DFT results

1. Cl2 Na1 O2 U1 (Amm2): HSE06 calculated minimum direct band gap 3.73 eV
2. Au2 Sr2 Zn1 (Immm): r2SCAN interband part of Im ε(ω) at a photon energy of 0.5 eV 69, interband part of Im ε(ω) at a photon energy of 0.75 eV 45, interband part of Im ε(ω) at a photon energy of 1 eV 34, interband part of Im ε(ω) at a photon energy of 1.25 eV 27, interband part of Im ε(ω) at a photon energy of 1.5 eV 25, interband part of Im ε(ω) at a photon energy of 2 eV 8.7
3. C2 Ru1 Sc2 (P4/mbm): r2SCAN 3d-projected electron count per Sc site in the occupied bands 1.9, normalized first moment of the occupied Sc 3d projected density of states about EF -3.28 eV, 4d-projected electron count per Ru site in the occupied bands 7.2, normalized first moment of the occupied Ru 4d projected density of states about EF -2.95 eV, 2p-projected electron count per C site in the occupied bands 3.3, normalized first moment of the occupied C 2p projected density of states about EF -4.57 eV
4. Gd1 K1 Na1 O5 Ta1 (P4/nmm): r2SCAN effective DOS Nv (T = 300 K) 5.9e+19 per cm³, energy separation to the next valence band of the same spin 0.62 eV, splitting between the highest spin-up and highest spin-down valence states 0.57 eV
5. TiPt3 (Pmmn): r2SCAN interband part of Im ε(ω) at a photon energy of 3 eV 30, interband part of Im ε(ω) at a photon energy of 5 eV 8.2
6. Au1 Rh5 Ti2 (Pbam): r2SCAN ⟨q_Bader⟩(Ti) 1.57 e, ⟨q_Bader⟩(Rh) -0.48 e, ⟨q_Bader⟩(Au) -0.73 e
7. LaCe2Rh2Pd2Si4 (Immm): r2SCAN 5d-projected electron count per La site in the occupied bands 2.1, normalized first moment of the occupied La 5d projected density of states about EF -2.52 eV, 4f-projected electron count per La site in the occupied bands 0.2, normalized first moment of the occupied La 4f projected density of states about EF -1.74 eV, 5d-projected electron count per Ce site in the occupied bands 2.1, normalized first moment of the occupied Ce 5d projected density of states about EF -2.65 eV
8. Pa1 Pu2 Te6 Tl3 (C2/m): r2SCAN+rVV10 minimum protactinium–tellurium bond distance d_min 3.10 Å, minimum plutonium–tellurium bond distance d_min 3.18 Å, minimum thallium–tellurium bond distance d_min 3.43 Å
9. beta-Dy2B4O9: r2SCAN C44 105 GPa, C55 90.4 GPa, C66 97.1 GPa, C14 -28.2 GPa, C15 -21.1 GPa, C16 14.6 GPa
10. La2Rh4GeAs3 (P-4m2): r2SCAN modulus of the germanium nuclear quadrupole coupling e²Qq/h 44.2 MHz, highest Ge NQR frequency 7.36 MHz
11. BaLa2S4 (Cmcm): r2SCAN+rVV10 C44 24.1 GPa, C55 18.9 GPa, C66 36.9 GPa
12. Ir2 Se3 (R-3c), Ir-193 Moessbauer spectrometry: r2SCAN chemical isomer shift of Ir relative to iridium metal -0.75 mm/s